indium gallium zinc oxide (ZnInGaO4) (#160), point defect N_O, ordered structure, O site coordinated by 3 Ga and 1 Zn, neutral charge state, 1 unpaired electron by PBEsol (partly with r2SCAN force constants) + T-matrix (remark: not checked against measurements; leaves out scattering by the defect's spin or reorientation; the real, disordered material conducts heat much less well) -> lowest resonant phonon-scattering frequency (sharp or broad, from the scattering phase shifts) 2.9 THz
4H-silicon carbide, point defect Ta_C, 4H, C k site, +3 charge state, off-center Ta, resembling a vacancy–interstitial pair by HSE06 (partly with r2SCAN force constants) + T-matrix (remark: not checked against measurements; the defect's scattering is probably a little low; a charged defect's resonance can depend on the cell's size; from a small supercell, whose images affect the defect strongly) -> lowest resonant phonon-scattering frequency (sharp or broad, from the scattering phase shifts) 3.4 THz
cubic diamond (carbon), point defect Zn_i, charge-neutral by HSE06 (partly with r2SCAN force constants) + T-matrix (remark: not checked against measurements; from a small supercell, whose images affect the defect strongly) -> lowest resonant phonon-scattering frequency (sharp or broad, from the scattering phase shifts) 7.0 THz
cubic boron phosphide, point defect Ge_B, net charge +1 e by HSE06 (partly with r2SCAN force constants) + T-matrix (remark: not checked against measurements; from a small supercell, whose images affect the defect strongly) -> lowest resonant phonon-scattering frequency (sharp or broad, from the scattering phase shifts) 5.1 THz
aluminum nitride (AlN), point defect Co_i, net charge -1 e by HSE06 (partly with r2SCAN force constants) + T-matrix (remark: not checked against measurements; the defect's scattering is probably a little low; a charged defect's resonance can depend on the cell's size; from a small supercell, whose images affect the defect strongly) -> lowest resonant phonon-scattering frequency (sharp or broad, from the scattering phase shifts) 4.4 THz
germanium (Ge), point defect H_i, net charge -1 e by r2SCAN + T-matrix (remark: not checked against measurements) -> lowest resonant phonon-scattering frequency (sharp or broad, from the scattering phase shifts) 4.6 THz
wurtzite GaN (P63mc), interstitial As, charge +3 by HSE06 (partly with r2SCAN force constants) + T-matrix (remark: not checked against measurements; the defect's scattering is probably a little low; a charged defect's resonance can depend on the cell's size) -> lowest resonant phonon-scattering frequency (sharp or broad, from the scattering phase shifts) 2.5 THz